At the r2SCAN level, Zr2MnFe3 in R-3m shows a formation energy per atom of -0.19 eV per atom.
According to HSE06, TlBO$_3$ in No. 167 has a formation energy per atom of -1.57 eV per atom.
According to r2SCAN, Cs$_2$RbYF$_6$ in No. 225 has a formation energy per atom of -3.57 eV per atom.
According to HSE06, SrCa$_2$O$_3$ in No. 164 has a formation energy per atom of -2.90 eV per atom.
At the r2SCAN level, Hf$_5$Al$_3$C in No. 193 shows a formation energy per atom of -0.52 eV per atom.
According to r2SCAN, ordered Mg$_{0.75}$Zn$_{0.25}$O in No. 166 has a formation energy per atom of -2.63 eV per atom.
At the r2SCAN level, Ag$_8$Zn$_3$NiSc$_4$F$_{28}$ in No. 2 shows a formation energy per atom of -2.65 eV per atom.
According to r²SCAN+rVV10, BiSb2Te4 in R-3m has a formation energy per atom of -0.10 eV per atom.
At the r²SCANh level, CaVSi$_2$O$_6$ in No. 15 shows a formation energy per atom of -3.10 eV per atom.
At the r2SCAN level, Li$_3$PdCu$_3$ in No. 107 shows a formation energy per atom of -0.09 eV per atom.
According to HSEsol, Cu$_8$In$_4$Al$_4$Te$_{15}$Se in No. 1 has a formation energy per atom of -0.46 eV per atom.
According to r2SCAN, LaAgAl$_2$ in No. 63 has a formation energy per atom of -0.42 eV per atom.
At the HSE06 level, Ba$_8$La$_{15}$SbO$_{32}$ in No. 166 shows a formation energy per atom of -3.14 eV per atom.
According to r²SCAN+rVV10, β-V$_2$O$_5$ in No. 11 has a formation energy per atom of -2.49 eV per atom. When V2O5 (Pmmn) is measured, the formation enthalpy is -1552 kJ/mol (298 K).
At the r2SCAN level, ordered Hf$_{0.25}$Zr$_{0.75}$N in No. 164 shows a formation energy per atom of -1.96 eV per atom.
At the r²SCAN+rVV10 level, rocksalt BaO shows a formation energy per atom of -2.83 eV per atom. In experiments on BaO (Fm-3m), the formation enthalpy is -553.5 kJ/mol (NaCl type, 298 K).
According to r²SCANh, CaZn$_{31}$O$_{16}$Se$_{16}$ in No. 5 has a formation energy per atom of -1.22 eV per atom.
According to r2SCAN, Li2TaNbO6 in R3 has a formation energy per atom of -2.87 eV per atom.
At the r²SCAN+rVV10 level, InSbS$_3$ in No. 36 shows a formation energy per atom of -0.49 eV per atom.
According to HSEsol, Cu$_{12}$Nb$_4$Te$_{15}$S in No. 160 has a formation energy per atom of -0.42 eV per atom.
At the r2SCAN level, TiGe$_2$O$_6$ in No. 15 shows a formation energy per atom of -2.27 eV per atom.
According to r2SCAN, Mg$_2$OSe in No. 122 has a formation energy per atom of -2.05 eV per atom.
At the r2SCAN level, Sc$_4$Te$_4$Se in No. 87 shows a formation energy per atom of -1.49 eV per atom.
According to r2SCAN, Na$_3$AlP$_2$ in No. 72 has a formation energy per atom of -0.66 eV per atom.
At the r2SCAN level, Mg$_2$CrN$_3$ in No. 36 shows a formation energy per atom of -0.86 eV per atom.
According to r²SCAN+rVV10, CsOsRe$_2$Se$_4$Cl$_3$ in No. 9 has a formation energy per atom of -0.94 eV per atom.
According to r2SCAN, Y$_2$FeSbO$_7$ in No. 74 has a formation energy per atom of -2.71 eV per atom.
According to r²SCAN+rVV10, CoSb$_3$ in No. 204 (spin-unpolarized) has a formation energy per atom of -0.15 eV per atom. Measurements on CoSb3 (skutterudite, Im-3) find a formation enthalpy of -67 kJ/mol.
According to r²SCAN+rVV10, monoclinic GeP has a formation energy per atom of -0.02 eV per atom. When GeP (C2/m) is measured, the formation enthalpy is -21 kJ/mol (298.15 K).
According to r2SCAN, Pd$_2$S in No. 63 has a formation energy per atom of -0.18 eV per atom.
According to r2SCAN, K2Sn2Se5 in C2/c has a formation energy per atom of -0.86 eV per atom.
According to r2SCAN, Mn$_3$Ga$_2$Al$_2$ in No. 139 has a formation energy per atom of -0.20 eV per atom.